Simulation summary

## Zn2SnGeN4 (space group Pc)
r2SCAN+rVV10 results
heat of formation: -0.27 eV per atom

## CoMn2O6 (space group P42/mnm)
r2SCAN+U results
heat of formation: -1.50 eV per atom